DFT results

At the DFT (r2SCAN) level, La2Ag2Au3 (space group Cmcm) shows an unscreened intraband plasma energy of 3.23 eV, a lowest unscreened intraband plasma energy over electric-field directions of 2.95 eV, a lowest-energy plasmon of 9.60 eV, a LSPR quality factor −ε′/ε″ (λ = 633 nm) of 0.57, a solar-weighted absorptance of an optically thick sample of 39 % and a fraction of daylight transmitted by a 10-nm-thick film of 36 %. At the DFT (r2SCAN) level, orthorhombic Au3SnY4 (space group Pmm2) shows an unscreened intraband plasma energy of 3.10 eV, a lowest unscreened intraband plasma energy over electric-field directions of 1.43 eV, a lowest-energy plasmon of 12.80 eV, a LSPR quality factor −ε′/ε″ (λ = 633 nm) of 0.25, a solar-weighted absorptance of an optically thick sample of 44 % and a fraction of daylight transmitted by a 10-nm-thick film of 36 %.